Simulation summary

elementary step Rh(CH2CHCH2)(CO)2* → Rh(CH2CHCH)(CO)2* + H* on NH-covered Rh(211) with 7.5 preadsorbed NH per nm², periodic surface cell of 1.07 square nanometres / r2SCAN+rVV10//rev-vdW-DF2 (remark: the same calculation in rev-vdW-DF2 missed its lab check on clean surfaces' barriers; the layer rearranges into a higher form than its reference, and a lower one may exist; the slab's lower magnetic state isn't used) / activation barrier relative to the adsorbed reactant: 1.08 eV / apparent activation energy relative to the gas-phase reactant: -1.64 eV
N2O(ads) → NO(ads) + N(ads) on Ru(0001) with 1.3 nm⁻² of preadsorbed 2,4-dimethylpentadienyl, 1.59 nm² cell, dmpd: 2,4-dimethylpentadienyl / optB88-vdW//rev-vdW-DF2 (remark: the same calculation in rev-vdW-DF2 missed its lab check on clean surfaces' barriers; the clean surface's value is doubtful; the clean surface's cell may differ in width) / ΔΔE_TS (covered − clean, each vs. gas phase): -0.18 eV
monoclinic Ga2O3, Fe-Li pair (Fe_{Ga}–Li_{Ga}), charge -1, spin 2, on the Ga site with 4 O at a mean 1.84 Å and the Ga site with 6 O at a mean 2.00 Å, about C1 symmetry / DD-PBE0 on HSE06 geometries / spin population summed over all Fe atoms: 3.58 electrons / spin population summed over all Ga atoms: 0.03 electrons / spin population summed over all Li atoms: 0.00 electrons / spin population summed over all O atoms: 0.38 electrons
splitting of Ni(C2H5)Cl* into NiCl* and C2H5* on the NiAl(100) surface with aluminum as the outermost layer / optB88-vdW//rev-vdW-DF2 (remark: the same calculation in rev-vdW-DF2 missed its lab check) / activation barrier relative to the adsorbed reactant: 0.50 eV